First-principles data

- trigonal Tb<sub>2</sub>O<sub>3</sub> (terbium(III) oxide) (P-3m1, No. 164), (0001) surface plane, slab thickness = 17.3 Å: DFT-PBEsol average nearest-neighbor distance 2.272 angstrom, film thickness measured between the outermost atomic centers 15.65 angstrom, minimum atomic pair distance r<sub>min</sub> 2.202 angstrom